- PdTe2 (palladium ditelluride) (No. 164): rev-vdW-DF2 heat of formation -0.34 eV per atom [expt.: formation enthalpy = -75.75 kJ/mol (298.15 K, solution calorimetry)]
- Y2SiTe (No. 166), (10-14) slab: the study of adsorption in HSE06 (starting from r2SCAN+rVV10's structures) DFT-HSE06 adsorption energy of atomic sulfur -1.86 eV
- Y5CuTe4 (No. 87): r2SCAN+rVV10 average volume per atom 28.1 Å3/atom
- LaY7Ta24N48 (Cm): r2SCANh heat of formation -1.38 eV per atom
- SrHf15Si16 (No. 8): DFT-r2SCAN magnetization M 0.00 μB/atom
- K2GeAs2 (No. 72): DFT-r2SCAN density 3.23 g/cm^3, formation energy with respect to competing phases -30 meV atom⁻¹, E_coh per atom 2.78 eV per atom
- Ge3Sb4O12 (No. 220), (110) slab: band alignment in G0W0 (on r2SCAN's bands) ionisation energy of the most stable surface (G₀W₀) 7.91 eV, G0W0 electron affinity of the most stable surface 2.30 eV
- NbAu3 (No. 59), (101) slab: DFT-r2SCAN workfunction 5.14 eV
- Ba2PbB6O12 (No. 148): DD-r2SCANH with spin-orbit coupling calculated band gap 6.58 eV
- MgZrO3 (magnesium zirconium trioxide) (No. 161): a search for hops corrected in HSE06 (with a learned potential, which alone relaxed some or all structures) HSE06 migration barrier of interstitial H along the lowest-energy path 0.727 eV
- Ti4Fe2As3 (No. 38): DFT-r2SCAN degree of elongation of the equilibrium particle shape 1.02, flatness of the equilibrium crystal habit 1.11, mean surface energy of the equilibrium morphology 1.571 J/m2, E_form (5 nm NP) -0.574 eV per atom, equilibrium morphology sphericity 0.95
- KCa2Si3O8(OH) (No. 2): DFT-r2SCAN heat of formation -2.92 eV per atom